First-principles data

At the HSE06 level, the (110) face of lead telluride [Fm3̄m, #225] (18.1 Å slab) shows a computed lowest direct bandgap of 1.107 eV. Experimentally, bulk PbTe (rocksalt, Fm-3m) has a smallest direct gap of 0.32 eV (300 K).

At the RPBE level, Ni₂RuSi₆ [Immm, #71] shows an electronic DOS in a window of about ±0.2 eV centered on the Fermi energy of 0.235 states/eV per atom.

According to PBE, the (112̄0) face of InAuSe₂ [R3m, #160] (4.3 Å slab) has a conduction band minimum below the vacuum level of 3.60 eV.

At the PBE level, the (001) face of rock salt silicon carbide [Fm3̄m, #225] (16.2 Å slab) shows a surface energy per unit area of 1.29 J/m2. Experiment gives SiC (hexagonal, P63mc) a mean surface energy of 3 J/m².